Relaxed structures from a DFT study of the reaction Ti(N(CH3)2)2Cl2* → Ti(N(CH3)2)Cl2* + N(CH3)2* on Si-terminated C54-TiSi2(111) precovered with 5.1 I per nm²

They can include metastable forms and reference structures, such as a clean host or a free molecule. Learned potentials proposed many of the starting structures, and made any amorphous part.

A slab (I7Si48Ti24), relaxed in rev-vdW-DF2 with the first 30 atoms held:
79
Lattice="11.8869 0 0 -3.2621 11.4608 0 0 0 27.5" pbc="T T F"
Si 0.07 2.651 6
Si 6.014 2.651 6
Si 2.945 6.471 6
Si 8.889 6.471 6
Si -0.123 10.292 6
Si 5.82 10.292 6
Si 3.042 1.896 6.934
Si 8.986 1.896 6.934
Si -0.026 5.716 6.934
Si 5.917 5.716 6.934
Si 2.849 9.536 6.934
Si 8.792 9.536 6.934
Ti 5.072 0.384 7.256
Ti 11.016 0.384 7.256
Ti 2.004 4.204 7.256
Ti 7.947 4.204 7.256
Ti -1.065 8.024 7.256
Ti 4.879 8.024 7.256
Ti -0.968 3.448 8.19
Ti 4.975 3.448 8.19
Ti 1.907 7.269 8.19
Ti 7.85 7.269 8.19
Ti -1.162 11.089 8.19
Ti 4.782 11.089 8.19
Si 1.062 1.936 8.512
Si 7.005 1.936 8.512
Si 3.937 5.757 8.512
Si 9.88 5.757 8.512
Si 0.868 9.577 8.512
Si 6.812 9.577 8.512
Si 3.964 1.214 9.424
Si 9.913 1.238 9.427
Si 0.901 5.035 9.446
Si 6.839 5.038 9.43
Si -2.168 8.853 9.446
Si 3.785 8.871 9.442
Si 2.893 3.473 9.708
Si 8.864 3.48 9.736
Si -0.146 7.277 9.729
Si 5.776 7.299 9.719
Si 2.715 11.11 9.72
Si 8.636 11.122 9.738
Si 5.916 2.734 10.513
Si 8.793 6.541 10.518
Si -0.222 10.341 10.493
Si 5.723 10.361 10.544
Si -0.015 2.659 10.638
Si 2.826 6.522 10.55
Ti 2.037 1.144 11.108
Ti 7.914 1.166 11.093
Ti -1.078 4.971 11.139
Ti 4.879 5.003 11.104
Ti 1.791 8.8 11.098
Ti 7.748 8.815 11.109
Ti 5.014 0.398 11.992
Ti 10.939 0.409 12.033
Ti 1.885 4.147 11.985
Ti 7.846 4.24 11.989
Ti -1.115 8.044 11.977
Ti 4.764 7.99 12.014
Si 3.928 2.697 12.136
Si 9.816 2.672 12.149
Si 6.805 6.55 12.145
Si 0.881 6.51 12.197
Si -2.232 10.329 12.242
Si 3.745 10.335 12.152
Si 0.12 10.117 12.847
Si 6.229 2.454 12.873
Si 9.099 6.316 12.886
Si 3.161 6.24 12.972
Si 6.02 10.125 12.957
Si -0.03 2.998 13.266
I -2.976 11.385 14.655
I 3.084 4.322 14.839
I 7.421 3.578 14.878
I -1.559 7.461 14.887
I 5.635 8.188 14.882
I 1.404 11.156 14.909
I -0.651 3.502 15.704
